Simulation summary

crystal, symmetry, system, functional, remark, result
W2Mo5C7, P-6m2, "point defect Ta_{Mo} (site 1 of 3), dopant: Ta, 6.67%", HSE12s, -, density of states N(E) averaged over approximately EF ± 0.4 eV 0.174 states/eV per atom
cubic RbPbBr3, Pm-3m, -, HSE06, -, a-axis lattice constant 5.941 Å; mass density 4.215 g cm⁻³; mean NN distance 3.217 Å; mean nearest-neighbour (NN) distance of rubidium for a coordination number of 12 4.201 Å
Sc2HfPt9, P4/mmm, "point defect V_{Sc}^{0}, supercell size: 24 atoms, reference: pure elements", r²SCAN-L, doubtful: it includes the strain energy of another functional's geometry, energy of formation 4.97 eV
GaBSi4P2, I-4, -, HSE06, -, mean atomic volume 17.4 Å3/atom
PtCuAl, F-43m, -, EAM (force field), -, G_VRH 5.83 GPa; E_VRH 17.25 GPa; c11 159.1 GPa; c12 128.2 GPa; c44 2.62 GPa; VRH Poisson's ratio 0.479
Ta2Au (1 0 0), Fmmm, 9.1 Å thick, HSEsol, -, density of states N(E) averaged over approximately EF ± 0.2 eV 0.654 states/eV per atom
Ti2TaNbC4, Pmmm, "point defect Ta_{Ti}^{0}, supercell size: 32 atoms, reference: pure elements", OFR2, doubtful: it includes the strain energy of another functional's geometry, energy of formation 0.67 eV
Au3Ag3In2, Pmmm, -, PET-OMat-S (machine-learned potential), -, mean atomic volume 18.9 Å3/atom
WAlO4, Cmmm, "(010) surface, 10.0 Å film", HSE06, -, density of states N(E) averaged over approximately EF ± 0.2 eV 0.158 states/eV per atom
tetragonal PtS, -, "point defect Rh_{Pt}, 1 out of 16", mBEEF, -, net magnetic moment of the simulation cell (spin only) 1 μ_B; largest on-site spin moment 0.696 μ_B
SrMgH4, Cmc21, "point defect Ba_{Sr}, 1 out of 8", HSE06, -, energy of substitution -0.04 eV
TaNb2, -, "slab model of the (001) surface, ≈10 Å thick, Nb → Hf substitution at the outermost Nb sites", HSE12, -, calculated E_gap 0.00 eV
NiZnAs, F-43m, "neutral Ni-on-As antisite, 24-atom cell", BLYP, -, density of states N(E) averaged over approximately EF ± 0.4 eV 0.525 states/eV per atom
HfTiTe4, Imma, -, PBEsol, -, bulk modulus B 39 GPa
Rb6TeSF2, Fm-3m, -, LDA, -, G_VRH 15.10 GPa; E_VRH 38.24 GPa; VRH Poisson's ratio 0.266; longitudinal sound velocity vl (polycrystalline) 3.412 km s⁻¹; transverse elastic wave velocity in the polycrystal 1.926 km s⁻¹; Debye temperature from elastic wave velocities 207.6 K
Nb5Ga3, -, "slab model of the (101) surface, ≈11 Å thick, Nb → W substitution at the outermost Nb sites", HISS, -, electron work function 4.46 eV